Compound; Symmetry; Case; Functional; Remark; γ_surf [J/m2]
AuAg; Pmma; (001) surface, 10.0 Å film; MACE-MPA-0 (machine-learned potential); -; 0.64
Ag2CuAl2(010) surface; Imm2; t_film = 7.5 Å; hybrid DFT (HSE06); doubtful: it includes the strain energy of another functional's geometry; 1.17
ZnSb2(100) surface; P21/c; t_film = 9.8 Å; DFT (PBEsol); -; 0.30
Ag2AuGaF6(010) surface; C2/m; t_film = 8.5 Å; DFT (PBEsol); -; 0.23
Mg2HgZnS4; P3m1; (11-20) surface, 4.0 Å film; hybrid DFT (HSE06); -; 0.27
LiBi3O4At2; Amm2; (110) surface, 4.0 Å film; r2SCAN+D3(BJ); -; 0.53
Ba2CoN2(010) surface; C2/m; t_film = 8.4 Å; vdW-DF-cx; doubtful: it includes the strain energy of another functional's geometry; 0.95
Zr2Rh2Au(100) surface; P4/mbm; t_film = 7.3 Å; HISS; doubtful: it includes the strain energy of another functional's geometry; 2.00